First-principles data

Task: estimate the rVV10 result for a neutral Zn vacancy (8-fold site) in Ca2Pt4Zn3Sn in P-4m2 (30-atom cell, from the pure elements) (remark: doubtful: it includes the strain energy of another functional's geometry).
Answer: formation energy 0.77 eV